First-principles data

B2 PdAl; r²SCAN+SOC + Boltzmann transport (remark: the same calculation in r2SCAN missed its lab check); ρ_ph(295 K): 7.46 μΩ·cm; ρ_ph(373 K): 9.59 μΩ·cm; ρ_ph(673 K): 17.6 μΩ·cm
dihafnium silicide (I4/mcm, No. 140); PBEsol + Boltzmann transport (remark: the same calculation in r2SCAN missed its lab check); phonon-limited electrical resistivity along a at 295 K: 32.5 μΩ·cm; electrical resistivity due to phonon scattering at 295 K, current along c: 12.6 μΩ·cm; orientationally averaged phonon-limited resistivity at 295 K: 21.3 μΩ·cm
B2 ruthenium monoaluminide (Pm-3m, No. 221); r²SCAN+SOC + Boltzmann transport (remark: the same calculation in r2SCAN missed its lab check); ρ_ph(295 K): 6.94 μΩ·cm; ρ_ph(373 K): 8.99 μΩ·cm; ρ_ph(673 K): 16.7 μΩ·cm
fcc gold; PBEsol + Boltzmann transport with electron-phonon scattering; ρ_ph(295 K): 2.35 μΩ·cm; electron mean free path at 295 K, ρλ/ρ_ph: 35.6 nm
NiB (Cmcm), axes a < c < b; r²SCAN + Boltzmann transport with electron-phonon scattering (remark: this method missed its lab check); phonon-limited electrical resistivity along a at 295 K: 11.6 μΩ·cm; ρ_b(295 K), phonon-limited: 9.33 μΩ·cm; electrical resistivity due to phonon scattering at 295 K, current along c: 8.16 μΩ·cm; phonon-limited ρ (295 K, from direction-averaged σ): 9.50 μΩ·cm; electron mean free path at 295 K, ρλ/ρ_ph: 11.5 nm
body-centered cubic elemental magnesium; r²SCAN + Boltzmann transport with electron-phonon scattering (remark: the lattice has imaginary phonons at 295 K in one or more functionals; the phonons aren't converged); ρ_ph(295 K): 6.10 μΩ·cm; electron mean free path at 295 K, ρλ/ρ_ph: 14.9 nm
ZrCu₂Cd (Fm-3m, No. 225); RPBE + Boltzmann transport with electron-phonon scattering (remark: the same calculation in r2SCAN missed its lab check); ρ_ph(295 K): 18.2 μΩ·cm; electron mean free path at 295 K, ρλ/ρ_ph: 8.95 nm
body-centered cubic elemental lithium; PBEsol + Boltzmann transport; ρ_ph(295 K): 11.0 μΩ·cm; ρ_ph(373 K): 14.3 μΩ·cm; ρ_ph(673 K): 26.1 μΩ·cm
TaPd₂ (Immm, No. 71); RPBE + Boltzmann transport (remark: the same calculation in r2SCAN missed its lab check); phonon-limited electrical resistivity along a at 295 K: 13.9 μΩ·cm; ρ_b(295 K), phonon-limited: 12.7 μΩ·cm; electrical resistivity due to phonon scattering at 295 K, current along c: 30.8 μΩ·cm; orientationally averaged phonon-limited resistivity at 295 K: 16.4 μΩ·cm
LiPtIn₂ (Fm-3m, No. 225); r²SCAN + Boltzmann transport with electron-phonon scattering (remark: this method missed its lab check); ρ_ph(295 K): 8.94 μΩ·cm; electron mean free path at 295 K, ρλ/ρ_ph: 13.3 nm
YHg (Pm-3m, No. 221); r²SCAN + Boltzmann transport with electron-phonon scattering (remark: this method missed its lab check); ρ_ph(295 K): 33.6 μΩ·cm; electron mean free path at 295 K, ρλ/ρ_ph: 3.76 nm
LuCoC₂ (Amm2, No. 38), c > b > a; PBEsol + Boltzmann transport with electron-phonon scattering (remark: the same calculation in r2SCAN missed its lab check); phonon-limited electrical resistivity along a at 295 K: 22.0 μΩ·cm; ρ_b(295 K), phonon-limited: 61.4 μΩ·cm; electrical resistivity due to phonon scattering at 295 K, current along c: 38.5 μΩ·cm; phonon-limited ρ (295 K, from direction-averaged σ): 34.2 μΩ·cm; electron mean free path at 295 K, ρλ/ρ_ph: 5.31 nm
AlB2-type zirconium boride; r²SCAN + Boltzmann transport with electron-phonon scattering (remark: this method missed its lab check); phonon-limited electrical resistivity along a at 295 K: 4.70 μΩ·cm; electrical resistivity due to phonon scattering at 295 K, current along c: 5.76 μΩ·cm; phonon-limited ρ (295 K, from direction-averaged σ): 5.00 μΩ·cm; electron mean free path at 295 K, ρλ/ρ_ph: 45.7 nm
Li₂AgIn (F-43m, No. 216); PBEsol + Boltzmann transport with electron-phonon scattering (remark: the same calculation in r2SCAN missed its lab check); ρ_ph(295 K): 7.52 μΩ·cm; electron mean free path at 295 K, ρλ/ρ_ph: 12.8 nm
B2 rhodium aluminide (Pm-3m, No. 221); r²SCAN+SOC + Boltzmann transport (remark: the same calculation in r2SCAN missed its lab check); ρ_ph(295 K): 4.19 μΩ·cm; ρ_ph(373 K): 5.52 μΩ·cm; ρ_ph(673 K): 10.4 μΩ·cm
CoTe2 (P-3m1); PBEsol + Boltzmann transport with electron-phonon scattering (remark: the same calculation in r2SCAN missed its lab check; without dispersion, so weakly bound layers or chains may lie too far apart); phonon-limited electrical resistivity along a at 295 K: 18.5 μΩ·cm; electrical resistivity due to phonon scattering at 295 K, current along c: 41.5 μΩ·cm; phonon-limited ρ (295 K, from direction-averaged σ): 22.7 μΩ·cm; electron mean free path at 295 K, ρλ/ρ_ph: 6.09 nm
Ca₂MgPd₂ (Immm, No. 71); r²SCAN + Boltzmann transport (remark: this method missed its lab check); phonon-limited electrical resistivity along a at 295 K: 6.04 μΩ·cm; ρ_b(295 K), phonon-limited: 7.13 μΩ·cm; electrical resistivity due to phonon scattering at 295 K, current along c: 8.78 μΩ·cm; orientationally averaged phonon-limited resistivity at 295 K: 7.15 μΩ·cm
rock-salt ZrC (Fm-3m); RPBE + Boltzmann transport with electron-phonon scattering (remark: the same calculation in r2SCAN missed its lab check); ρ_ph(295 K): 18.9 μΩ·cm; electron mean free path at 295 K, ρλ/ρ_ph: 16.6 nm
AuCu3-type YIn₃; r²SCAN + Boltzmann transport (remark: this method missed its lab check); ρ_ph(295 K): 13.3 μΩ·cm; ρ_ph(373 K): 16.7 μΩ·cm; ρ_ph(673 K): 29.4 μΩ·cm
Ni₅Al₃ (Cmmm, No. 65), with b the longest axis and c the shortest; r²SCAN + Boltzmann transport with electron-phonon scattering (remark: this method missed its lab check); phonon-limited electrical resistivity along a at 295 K: 10.8 μΩ·cm; ρ_b(295 K), phonon-limited: 18.6 μΩ·cm; electrical resistivity due to phonon scattering at 295 K, current along c: 10.8 μΩ·cm; phonon-limited ρ (295 K, from direction-averaged σ): 12.6 μΩ·cm; electron mean free path at 295 K, ρλ/ρ_ph: 9.95 nm
L21 Ru₂NbAl; RPBE + Boltzmann transport (remark: the same calculation in r2SCAN missed its lab check; it has a gap in HSE06, so may be no metal); ρ_ph(295 K): 37.0 μΩ·cm; ρ_ph(373 K): 45.7 μΩ·cm; ρ_ph(673 K): 70.1 μΩ·cm
L12 Cu₃Au (Pm-3m, No. 221); PBEsol + Boltzmann transport (remark: the same calculation in r2SCAN missed its lab check); ρ_ph(295 K): 3.12 μΩ·cm; ρ_ph(373 K): 3.99 μΩ·cm; ρ_ph(673 K): 7.18 μΩ·cm
YAu₂ (I4/mmm, No. 139); RPBE + Boltzmann transport (remark: the same calculation in r2SCAN missed its lab check); phonon-limited electrical resistivity along a at 295 K: 13.2 μΩ·cm; electrical resistivity due to phonon scattering at 295 K, current along c: 9.49 μΩ·cm; orientationally averaged phonon-limited resistivity at 295 K: 11.7 μΩ·cm
Ti₂Cu (I4/mmm, No. 139); PBEsol + Boltzmann transport with electron-phonon scattering (remark: the same calculation in r2SCAN missed its lab check); phonon-limited electrical resistivity along a at 295 K: 25.7 μΩ·cm; electrical resistivity due to phonon scattering at 295 K, current along c: 23.7 μΩ·cm; phonon-limited ρ (295 K, from direction-averaged σ): 25.0 μΩ·cm; electron mean free path at 295 K, ρλ/ρ_ph: 6.05 nm